DFT results

Calculations on LiBiHfTiO6 (space group R3) with LAK (remark: doubtful: it includes the strain energy of another functional's geometry) yield an energy of mixing from LiBiTi2O6 and LiBiHf2O6 in the R3 structure of 8.776 meV/atom.